Hf2GeSiO8 (space group I-4) was studied in GGA-PBEsol, where its mass per unit volume equals 8.121 g cm⁻³, its nearest-neighbor distance averaged over all atoms equals 1.787 Å, its lattice parameter a equals 4.789 Å and its mean Hf-site bond distance (CN = 8) equals 2.186 Å.
Within r²SCAN, CsRb3Au4 (space group P4/mmm) (P4/mmm order with 50% unlike pairs) is found to have a mass per unit volume of 6.841 g cm⁻³ and a nearest-neighbor distance averaged over all atoms of 3.572 Å.
orthorhombic Hf2Si8TaZr (space group No. 21) was studied in r²SCAN, where its mass per unit volume equals 7.535 g cm⁻³, its nearest-neighbor distance averaged over all atoms equals 2.606 Å, its lattice parameter a equals 4.999 Å, its unit-cell parameter b equals 8.797 Å, its c-axis lattice parameter equals 8.557 Å and its mean Hf-site bond distance (CN = 14) equals 2.935 Å.
Within GGA-PBEsol, alpha-tantalum metal is found to have a mass per unit volume of 16.98 g cm⁻³, a nearest-neighbor distance averaged over all atoms of 2.844 Å, a lattice parameter a of 3.283 Å and a mean Ta-site bond distance (CN = 8) of 2.844 Å. In experiments on it, the density is 16.6 g/cm³ (bulk) and a = 3.32 Å (bcc).
AuVO2 (space group R-3m) was studied in GGA-PBE (remark: doubtful), where its mass per unit volume equals 7.507 g cm⁻³ and its c-axis lattice parameter equals 26.71 Å.
monoclinic C4NbTa3 (space group No. 10) was studied in GGA-PBE, where its mass per unit volume equals 12.63 g cm⁻³ and its nearest-neighbor distance averaged over all atoms equals 2.235 Å.
Within GGA-PBEsol, CdZn4Te5 (space group R3m) is found to have a mass per unit volume of 5.767 g cm⁻³, a nearest-neighbor distance averaged over all atoms of 2.642 Å, a lattice parameter a of 4.345 Å, a c-axis lattice parameter of 53.48 Å and a mean Te-site bond distance (CN = 4) of 2.667 Å.
Within r²SCAN, cubic KNbO6SrW (space group No. 216) is found to have a mass per unit volume of 6.535 g cm⁻³, a nearest-neighbor distance averaged over all atoms of 2.145 Å, a lattice parameter a of 7.977 Å and a mean Sr-site bond distance (CN = 12) of 2.821 Å.
Within GGA-PBEsol, PdTe2 (space group Pa-3) is found to have a mass per unit volume of 8.377 g cm⁻³, a nearest-neighbor distance averaged over all atoms of 2.723 Å, a lattice parameter a of 6.594 Å and a mean Te-site bond distance (CN = 4) of 2.790 Å. Measurements on PdTe2 (CdI2 type, P-3m1) find a density of 8.29 g/cm³ (polycrystal).
Within GGA-PBEsol, tetragonal HfS4Zr (space group No. 88) is found to have a mass per unit volume of 5.496 g cm⁻³, a nearest-neighbor distance averaged over all atoms of 2.488 Å, a lattice parameter a of 6.161 Å, a c-axis lattice parameter of 12.67 Å and a d_min(Zr–any atom) of 2.593 Å.
hexagonal Co6TaW (space group No. 187) was studied in GGA-PBE, where its mass per unit volume equals 12.70 g cm⁻³, its nearest-neighbor distance averaged over all atoms equals 2.488 Å, its lattice parameter a equals 5.130 Å, its c-axis lattice parameter equals 4.121 Å and its mean Ta-site bond distance (CN = 12) equals 2.573 Å.
tetragonal GaNb8Ni2Si (space group No. 89) was studied in GGA-PBEsol, where its mass per unit volume equals 8.410 g cm⁻³, its nearest-neighbor distance averaged over all atoms equals 2.547 Å, its lattice parameter a equals 6.191 Å, its c-axis lattice parameter equals 4.937 Å and its mean Ga-site bond distance (CN = 10) equals 2.653 Å.